{"compound": "SiCl4 adsorbed on α-quartz SiO2(10-10) with 7.6 vicinal silanols per nm²", "system": "adsorbed as the whole molecule, 0.76 per square nanometre", "method": "ωB97M-V//r²SCAN+rVV10", "remark": "the same calculation in r2SCAN+rVV10 missed its lab check", "adsorption energy (negative if bound) [eV]": -0.40}
{"compound": "BCl₃/Si(111):Cl, with each top-layer Si bonded to a single Cl", "system": "adsorbed as the whole molecule, 0.87 per square nanometre", "method": "RPBE-D3//r²SCAN+rVV10", "remark": "not checked against measurements", "adsorption energy (negative if bound) [eV]": -0.24}
{"compound": "MoO2Cl2 adsorbed on hydroxylated monoclinic HfO2(-111), with 2.3 terminal OH, 2.3 bridging OH and 2.3 H2O per nm²", "system": "coverage 0.76 per nm², intact", "method": "rev-vdW-DF2//r²SCAN+rVV10", "remark": "not checked against measurements; a bond of the surface opens", "adsorption energy (negative if bound) [eV]": -1.79}
{"compound": "octafluorocyclobutane adsorbed on bare MgO(100)", "system": "adsorbed as the whole molecule, 0.71 per square nanometre", "method": "r²SCAN+rVV10", "remark": "not checked against measurements", "adsorption energy (negative if bound) [eV]": -0.57}
{"compound": "trifluoroacetylacetone (enol) adsorbed on bare Ir(111)", "system": "coverage 0.98 per nm², intact", "method": "r²SCAN+rVV10", "remark": "this method missed its lab check", "adsorption energy (negative if bound) [eV]": -1.96}
{"compound": "C₂H₅-precovered Ru(0001) (2.9 C₂H₅ per nm²) with adsorbed O₂", "system": "A = 1.02 nm²", "method": "RPBE//rev-vdW-DF2", "remark": "the same calculation in rev-vdW-DF2 missed its lab check on clean surfaces; an adsorbed state may be short-lived; it may split as it lands; the search may have missed a lower arrangement of the layer", "adsorption energy (negative if bound) [eV]": -1.35}
{"compound": "N₂H₄ on bare alpha-Al₂O₃(0001)", "system": "adsorbed as the whole molecule, 0.73 per square nanometre", "method": "ωB97M-V//r²SCAN+rVV10", "adsorption energy (negative if bound) [eV]": -1.97}
{"compound": "MoCl₅ adsorbed on the hydroxylated monoclinic ZrO₂ (1̄11) surface (4.5 bridging OH/nm²)", "system": "adsorbed as the whole molecule, 0.75 per square nanometre", "method": "HSE06-D3//r²SCAN+rVV10", "remark": "not checked against measurements; a bond of the surface opens", "adsorption energy (negative if bound) [eV]": -3.70}